Crystal & Space group & System & Functional & Remark & Result \\
\hline
surface-bound MoCl$_4$ on silicon-terminated Mo$_3$Si(110) & - & - & detailed balance with unit sticking on rev-vdW-DF2 & this method missed its lab check on binding energies & log10 of the desorption rate constant in s⁻¹ (200 °C) -15.5; log10 of the desorption rate constant in s⁻¹ (300 °C) -9.6; log10 of the desorption rate constant in s⁻¹ (400 °C) -5.4 \\
Ru at the Σ13 (431)[-111] symmetric tilt grain boundary in fcc Cu & - & one solute atom per 0.98 nm² & DFT-PBEsol & only its sign in r2SCAN was checked against measurements & Rice-Wang change in the work of separation per solute atom (negative if embrittling) (solute left where the cleavage finds it) 0.60 eV \\
clean (110) facet of W & - & reaction SiH2(NEt2)2 → SiH2(NEt2)* + NEt2* (SiH2(NEt2)2 = bis(diethylamino)silane) at a full inhibitor layer of (dimethylamino)trimethylsilane (bound by SiMe3(NMe2) → SiC5H14N* + ½ H2; 2.0 per nm²), 1.48 nm² cell & r2SCAN+rVV10 & not checked against measurements; other bonds change too; the inhibitors move aside, over an unknown barrier & reaction energy (from the separated reactants to the adsorbed products) -2.08 eV \\
LiF(100) & - & reaction Li(NMe2)* → Li vacancy + Li(NMe2)(g) at a top Li atom (originally bonded to 5 F), 1.18 nm² cell & RPBE//r2SCAN+rVV10 & not checked against measurements & desorption energy of the etch product 1.77 eV \\
gas-phase dissociation GeH3Ph → GeH2Ph + H & - & - & CCSD(T)//ωB97X-D3(BJ) & not checked against measurements & bond dissociation energy at 0 K 3.54 eV \\
sapphire (alumina) & - & Pd-for-Al substitution, charge +1, no free-carrier scattering, 1e20 defects/cm³, 300 K, relaxation-time approximation & HSE06 (partly with r2SCAN force constants) + T-matrix and Boltzmann transport & the same calculation in r2SCAN missed its lab check on dopants that give free carriers; the defect's scattering is probably a little low & phonon frequency (below which 50% of the heat is carried) 4.2 THz; phonon mean free path (below which 50% of the heat is carried) 46 nm \\
zinc-blende SiGe & F-43m & vacancy of Si next to interstitial F, an ordered alloy, net spin 2 μB at charge -1 and 1 μB at charge -2 & HISS & the same atoms are lower as another defect; the spin is unsure; such values missed their lab check & emission width at 0 K (hole capture at charge -2) 0.08 eV \\
amorphous GaZnO_x (Ga/Zn = 1/5) & - & Zn atom (neighbours O at 1.91, 1.94, 2.21 and 2.21 Å; nearest metal Zn at 2.81 Å; 2.09 Å from the defect) at an O vacancy (charge +1; the missing O was bonded to 4 Zn; nearest metals Zn at 2.0 Å, Zn at 2.0 Å, Zn at 2.1 Å, Zn at 2.2 Å and Zn at 2.8 Å) & LAK on r2SCAN geometries & not checked against measurements; a learned potential made the glass; it may ionize in a larger cell; the isotropic part lacks core polarization; this form is never the stable one in HSE06 & isotropic ⁶⁷Zn hyperfine coupling 93.0 MHz; principal ⁶⁷Zn hyperfine value (smallest in size) 86.0 MHz; principal ⁶⁷Zn hyperfine value (middle in size) 91.0 MHz; principal ⁶⁷Zn hyperfine value (largest in size) 103 MHz \\
elementary step Ta(CH$_3$)$_3$Cl$_2$(ads) + Si(ads) → Ta(CH$_3$)$_3$Cl(ads) + SiCl(ads) on the Si-terminated (10-12) surface of TaSi$_2$ & - & - & harmonic transition-state theory on optB88-vdW//rev-vdW-DF2 & the same calculation in rev-vdW-DF2 missed its lab check on barriers; a lower path, on which other bonds change too, may exist & log10 of the forward rate constant in s⁻¹ (200 °C, per site at unit coverages) -2.0; log10 of the forward rate constant in s⁻¹ (300 °C, per site at unit coverages) 0.6; log10 of the forward rate constant in s⁻¹ (400 °C, per site at unit coverages) 2.5; log10 of the backward rate constant in s⁻¹ (300 °C, per site at unit coverages) -1.8 \\
Al(111)-supported Co6 cluster & - & lowest heaped or upright form & r2SCAN+rVV10 & - & shortest Co-Co distance within the cluster 2.22 Å; shortest distance to a surface Al atom 2.37 Å; net Hirshfeld spin moment on the cluster 10.7 μB; adhesion energy against the free cluster frozen in this shape (positive if bound) 10.45 eV \\
encounter complex in the gas-phase protolytic reaction of AlH(CH$_3$)$_2$ with H$_2$O$_2$ yielding Al(CH$_3$)$_2$(OOH) and H$_2$ & - & singlet & ωB97X-D3(BJ) & - & entropy at 298 K and 1 bar relative to the separated reactants -162.9 J/(mol K); total Hirshfeld charge on the first reactant's atoms -0.18 e \\
InGaZnO4 & P2/m & Zn on Ga's site next to Zn on Ga's site, with its cations ordered, in its lowest form at each charge & DD-r2SCAN & the supercell may bias an open shell's anisotropy; not checked against measurements & lowest principal value of the elastic dipole (positive if it expands the crystal) (charge +1, Fermi level at the valence band top) 10.7 eV; middle principal value of the elastic dipole (positive if it expands the crystal) (charge +1, Fermi level at the valence band top) 12.9 eV; highest principal value of the elastic dipole (positive if it expands the crystal) (charge +1, Fermi level at the valence band top) 15.1 eV \\
SiCO glass without hydrogen (carbon content 9 at.%, represented by Si$_{42}$C$_{10}$O$_{64}$) & - & reaction Si-O + H2O → Si-OH + H-O of one molecule with one Si-O bond, at one 1.67 Å bond picked for a low transition state, with the attacked Si bonded to 4 O, and the leaving O to 2 Si at an angle of 133° to the bond, before the molecule comes & r2SCAN+rVV10 & the glass is a bond-switching model & Bader charge of the attacked Si 3.26 e; Bader charge of the leaving O -1.61 e \\
Fe_S defect in a free-standing 2H-MoS$_2$ monolayer & - & - & rev-vdW-DF2 & a lower bound, as the guest's own compounds aren't counted; not checked against measurements & formation energy when neutral (Mo-rich, with Fe from bcc Fe) 2.93 eV; formation energy when neutral (S-rich, with Fe from bcc Fe) 4.27 eV \\
HF-mediated hydrolytic cleavage of the silicon–hydrogen bond of SiH(SiH$_3$)$_2$-H (a molecular model of silicon) in water & - & 3 further explicit waters, etchant at 1 mol/L, associative path & ωB97M-V/SMD//B3LYP-D4 & this method missed its lab check & Gibbs energy barrier at 25 °C (largest rise from the reactants or any minimum reached first) 134.3 kJ/mol; log10 of the Eyring rate per bond in s⁻¹ (25 °C, 1 mol/L of etchant) -10.7; log10 of the second-order Eyring rate constant per bond in L mol⁻¹ s⁻¹ (25 °C, dilute limit) -10.7 \\
Ir(111)-(2×2)-O (θ = 1/4, fcc sites) & - & surface Ir atom (bonded to 9 Ir, and to C of the adsorbate; 1.0 Å below the adsorbate-free surface's top heavy atom) beside intact adsorbed dicobalt hexacarbonyl tert-butylacetylene, coverage 0.98 per nm² & r2SCAN on r2SCAN+rVV10 geometries & at best metastable, as a reacted form is lower & Bader charge of Ir (ground state) 0.10 e; Bader charge of Ir (with the core hole, counting its charge) -0.07 e \\
substitutional fluorine impurity (F_O) in amorphous In-Ga-Zn-O of composition In:Ga:Zn = 4:2:3 & - & mean over sites & DD-PBE0 & a learned potential made the glass; not checked against measurements; some of its traps are shallow in r2SCAN, and may ionise in a larger cell & transition level below conduction band (+1/-1) -0.42 eV \\
methylated amorphous SiO$_2$ with 2.8 × 10¹⁴ Si-CH$_3$/cm² and 1.4 × 10¹⁴ OH/cm² (SiOCH model) & - & reaction OH* + PhSH → SPh* + H2O (PhSH = benzenethiol), 1.45 nm² cell, gas at 10 Pa & transition-state theory on r2SCAN+rVV10 & this method missed its lab check on sticking probabilities; one patch of a glass that a learned potential made; the slab may have a lower form & Arrhenius activation energy of the reaction from the adsorbed state (250 °C) 1.76 eV; log10 of the prefactor of the reaction from the adsorbed state in s⁻¹ (250 °C) 11.8; log10 of the rate constant of the reaction from the adsorbed state in s⁻¹ (250 °C) -5.2; log10 of the reverse rate constant in s⁻¹ (250 °C) 4.0; log10 of the reaction probability per collision (250 °C) -15.6 \\
isolated neutral Cr–Cr atom pair & - & lowest electronic state found, classical scattering by the repulsive part of the potential, by centre-of-mass energy & scalar-relativistic ωB97M-V & not checked against measurements & momentum-transfer cross section (at 100 eV) 2.73 Å²; momentum-transfer cross section (at 300 eV) 1.75 Å²; momentum-transfer cross section (at 1000 eV) 0.986 Å²; momentum-transfer cross section (at 3000 eV) 0.499 Å² \\
gas-phase protolysis Ir(EtCp)(cod) + HI → Ir(cod)I + EtCpH & - & EtCpH: 1-ethylcyclopentadiene, cod: 1,5-cyclooctadiene & r2SCAN-D4//ωB97X-D3(BJ) & the same calculation in ωB97M-V missed its lab check on transition metals' reaction enthalpies & reaction enthalpy at 298 K 69.0 kJ/mol \\
Al-doped polar orthorhombic ZrO$_2$ (Pca2₁) with Al on 6.25% of cation sites and charge-compensating vacancies on 1.56% of O sites & - & (001) film at -2% biaxial strain, one quasi-random Zr30Al2O63 cell, lowest unconstrained path found for polarization reversal in 32 formula units & DFT-r2SCAN & not checked against measurements & switching barrier 29.8 meV per formula unit \\
RuCl⁻ formation by electron attachment to gas-phase RuClBr with loss of a neutral bromine atom & - & - & CCSD(T)//ωB97X-D3(BJ) & not checked against measurements & thermochemical threshold energy at 0 K 1.92 eV \\
CCHCHCCHCC(ads) on Rh(211) & - & - & rev-vdW-DF2 & - & shortest bond from adsorbate C to surface Rh 1.98 Å; longest C-C bond length within the adsorbate 1.47 Å \\
MoOI$_2$_ads → MoI$_2$_ads + O_ads on silicon-terminated tetragonal MoSi$_2$(112) & - & - & rev-vdW-DF2 & this method puts whole depositions too far uphill & reaction energy (each species adsorbed separately) -0.59 eV \\